CaRh2B2 (Fddd), r2SCAN structure, axes a < b < c / r2SCAN + Boltzmann transport with a constant mean free path (remark: this method missed its lab check; the bands' parts of the mean Hall coefficient nearly cancel, so unequal scattering could change even its sign) / effective carrier density derived from the magnitude of the averaged Hall coefficient at 295 K 0.911 ×10²² cm⁻³ / μH/λ at 295 K (mean free path λ in nm) 1.71 cm2/V·s
isolated neutral Ga–Ta atom pair, positive sign corresponds to δ+ on Ta, lowest electronic state obtained / scalar-relativistic r2SCAN / net electric dipole at a pair distance of 2.4 Å 0.35 D
bare Co(0001) surface, reaction CoCp2 → Co(C5H5)* + C5H5* (CoCp2 = bis(cyclopentadienyl)cobalt) at a full inhibitor layer of aniline (bound by aniline → C6H6N* + ½ H2; 2.0 per nm²), less one molecule per cell,, A = 1.47 nm² per cell / r2SCAN+rVV10 (remark: not checked against measurements) / ΔE_rxn (separated reactants → adsorbed products) -2.35 eV
gas-phase reaction TeCl(SH) → TeCl + SH / a collision-limit estimate on CCSD(T)//PBE0-D3(BJ) (remark: not checked against measurements; spin-orbit coupling is treated only roughly) / log10 of the upper-bound first-order rate constant (s⁻¹) in the high-pressure limit at 200 °C -7.2 / log10 of the upper-bound first-order rate constant (s⁻¹) in the high-pressure limit at 300 °C -3.1 / log10 of the upper-bound first-order rate constant (s⁻¹) in the high-pressure limit at 400 °C -0.2
C₂H₆ on bare beta-Ga₂O₃(010), associative (non-dissociative) adsorption at 0.73 nm⁻² / r2SCAN+rVV10 (remark: the surface is metastable, as it has a lower form) / shortest nonbonded C···Ga distance between adsorbate C and surface Ga 2.73 Å / largest C-H bond length change upon adsorption 0.013 Å / largest change in C-C bond length on adsorption -0.001 Å
Br in place of one Ru atom 3.0 Å below the Ru(10-10) surface / rev-vdW-DF2 / height h of Br above the top atoms of the bare surface -3.26 Å / Br off-centering distance 0.26 Å / Br–Ru NN distance 2.57 Å / QTAIM charge of Br -0.19 e / maximum host-atom displacement Δr_max 0.13 Å
BaPd₄B (Pnma), crystal structure from r2SCAN, cell edges b, a, c in order of increasing length / HSE06 hybrid DFT / ballistic conductance per unit area across the (111) plane 0.266 ×10¹⁵ S/m²
SiH3CH3 adsorbed on Si-terminated IrSi(011) (axes b < a < c) precovered with 3.2 (Cp) per nm², in-plane cell area 1.57 nm² / rev-vdW-DF2 / adsorbate net charge from Bader charge analysis 0.00 e / work function change upon adsorption, ΔΦ -0.06 eV / ω_max of the adsorbate (harmonic) 3023 1/cm